{"formula": "VPd2Ag", "sg": "P4/mmm", "xc": "HSE", "formation energy per atom [eV atom⁻¹]": -0.20}
{"formula": "orthorhombic perovskite YGaO3", "xc": "WC", "remark": "doubtful: it includes the strain energy of another functional's geometry", "formation energy per atom [eV atom⁻¹]": -2.82}
{"formula": "YNi2Ga4", "sg": "I4/mmm", "xc": "HSE", "formation energy per atom [eV atom⁻¹]": -0.38}
{"formula": "GaB2N2P", "sg": "I-4m2", "xc": "r²SCAN", "formation energy per atom [eV atom⁻¹]": -0.40}
{"formula": "CaCu2SiSe2Te2", "sg": "C2", "xc": "r²SCAN", "formation energy per atom [eV atom⁻¹]": -0.61}
{"formula": "Zr6ScGa2N3", "sg": "C2/m", "xc": "MACE-MPA-0 (machine-learned potential)", "formation energy per atom [eV atom⁻¹]": -1.06}
{"formula": "BaSrI2Br2", "sg": "Pmn2_1", "xc": "GGA-PBEsol", "formation energy per atom [eV atom⁻¹]": -2.19}
{"formula": "BeMg3SeS3", "sg": "Cm", "xc": "PET-OMat-S (machine-learned potential)", "formation energy per atom [eV atom⁻¹]": -1.21}
{"formula": "Ga2PBi", "sg": "I-42d", "xc": "MS2", "remark": "doubtful: it includes the strain energy of another functional's geometry", "formation energy per atom [eV atom⁻¹]": -0.13}
{"formula": "Ba2N2F", "sg": "C2/c", "xc": "r2SCAN+D3(BJ)+SOC", "formation energy per atom [eV atom⁻¹]": -1.76}
{"formula": "SrCaY4Ag4Au2", "sg": "Imm2", "xc": "GGA-PBEsol", "formation energy per atom [eV atom⁻¹]": -0.49}
{"formula": "KC2S2", "sg": "I4/mmm", "xc": "r2SCAN+D3(BJ)", "formation energy per atom [eV atom⁻¹]": -0.32}